DFT-HSE06 predicts that monoclinic Ti2SSe3 (Cm, #8) has a calculated E_gap of 0.43 eV. PBEsol+DMFT predicts that Mo2Y2O7 pyrochlore (under biaxial strain of +2% in the (001) plane, other dimensions fixed) has a highest long-lived on-site d-electron moment in the paramagnetic (PM) phase of 1.720 Bohr magnetons, a maximum equal-time d-shell moment of 2.168 Bohr magnetons and a mass enhancement m*/m of 4.651. vdW-DF-cx predicts that cubic SnCo7 (Fm-3m, #225) (in the Rh7Sn lattice) has a magnetization M of 1.37 μ_B/atom. HSE06+D3(BJ) gives rhombohedral TiAg2Cl6 (R-3, #148) (in the Ag2ZrCl6 lattice) a calculated smallest valence-to-conduction band gap at the same k-point of 2.991 eV. TASK predicts that tetragonal CdLiPS4 (I-4, #82) has a calculated smallest valence-to-conduction band gap at the same k-point of 4.302 eV. r2SCAN+rVV10 gives Cr3Si-type SnMo3 an atomic volume of 16.5 Å³ per atom. DFT-HSE06 predicts that KHBr2 (I4/mcm) (+4.5% shear strain between [001] and [100]) has a calculated smallest valence-to-conduction band gap at the same k-point of 5.563 eV, a reciprocal of the direction-averaged inverse hole effective mass of 1.095 m0, a strain-induced change in total energy of 0.776 meV atom⁻¹ and a shear component of the stress tensor of 0.189 GPa. HSEsol predicts that orthorhombic Pb2GaAu2 (Cmc2_1, #36) has a calculated E_gap of 0.00 eV. DFT-PBEsol predicts that tetragonal Ag2BaGeSi (I4mm, #107) has a D(E) averaged from about 0.2 eV below to about 0.2 eV above EF of 0.362 states/eV per atom. DFT-HSE06 gives Sr2OsRhO6 (R-3) a calculated E_gap of 1.42 eV. DFT-PBEsol predicts that Mo4IrRhCu2 (P4/mmm) has a bulk modulus B of 268 GPa. DFT-HSE06 predicts that orthorhombic Lu2Ba2O5 (Ima2, #46) (under biaxial strain of +1.5% in the (100) plane, other dimensions fixed) has a calculated E_gap of 3.84 eV. revTPSS gives orthorhombic Zr2PbBaO6 (Amm2, #38) a reciprocal of the direction-averaged inverse hole effective mass of 0.803 m0. DFT-HSE06 predicts that rhombohedral GaScB2O6 (R-3, #148) (remark: doubtful: it includes the strain energy of another functional's geometry) has an enthalpy of formation of -2.74 eV atom⁻¹. HSE12 gives Ba4SrCdN2Bi2 (Cmmm) a calculated E_gap of 0.54 eV. DFT-PBEsol gives Ag2GeS3 (Cmc21) a reciprocal of the direction-averaged inverse hole effective mass of 0.802 m0. PET-OMat-S (machine-learned potential) gives trigonal Bi2ZrTi3P2 (P-3m1, #164) (ordered P3m1 structure with 4% unlike-atom pairs) (remark: doubtful: a label or description may not fit the structure that was computed) an enthalpy of formation of -0.79 eV atom⁻¹. PET-OMAD-S+D3(BJ) (machine-learned potential) gives YInSe3 (R3m) an atomic volume of 26.7 Å³ per atom. DFT (LDA) predicts that trigonal Hg2PbSe2Te (P3m1, #156) has a D(E) averaged from about 0.2 eV below to about 0.2 eV above EF of 0.234 states/eV per atom. PET-MAD-S 1.6 (machine-learned potential) predicts that tetragonal Mo3V2Ta (I4/mmm, #139) has an enthalpy of formation of -0.12 eV atom⁻¹. DFT-PBEsol gives tetragonal Sc2Sr2O5 (P4/mmm, #123) a bulk modulus B of 122 GPa. DFT-HSE06 predicts that CsVN2 (Fd-3m) has a calculated smallest valence-to-conduction band gap at the same k-point of 1.280 eV, a VRH shear modulus G of 52.40 GPa, an E_VRH of 137.3 GPa, an elastic modulus C11 of 168.3 GPa, an elastic modulus C12 of 96.44 GPa and an elastic modulus C44 of 67.49 GPa. GLLB-SC gives trigonal ZnCdS2 (P3m1, #156) ((0001) biaxial strain, ε = +1%) a calculated E_gap of 2.71 eV. DFT-HSE06 predicts that tetragonal AlNi2Ca (P4/mmm, #123) (remark: doubtful) has an average band velocity magnitude at EF of 4.606 10⁵ m/s. DFT-r2SCAN predicts that rhombohedral BiCs6SbSe6 (R3m, #160) has a density of 4.517 g cm⁻³, a mean nearest-neighbor separation of 3.026 Å, a lattice parameter a of 11.73 Å, a length of lattice vector c of 14.84 Å and a mean radius of the first coordination shell around the selenium site of 2.614 Å. DFT (LDA) gives BaHfBi2O8 (C2/m) (remark: doubtful: it includes the strain energy of another functional's geometry) an enthalpy of formation of -2.02 eV atom⁻¹. DFT (LDA) gives cubic Be3MgTe4 (P-43m, #215) a calculated smallest valence-to-conduction band gap at the same k-point of 1.995 eV. DFT-r2SCAN predicts that V2MoGe2 (P4/mbm) has a bulk modulus B of 192 GPa. DFT-HSE06 gives orthorhombic In2B2NAs3 (Amm2, #38) (at 6 GPa) an atomic volume of 16.2 Å³ per atom. DFT-r2SCAN predicts that monoclinic RuSnSr2O6 (C2/m, #12) has a magnetization M of 0.20 μ_B/atom. LDA+SOC predicts that trigonal NbHf2Se2Te4 (P3m1, #156) ((0001) biaxial strain, ε = +3%) has a calculated E_gap of 0.00 eV. SOGGA predicts that MgZr3C2 (P63/mmc) has an atomic volume of 16.7 Å³ per atom.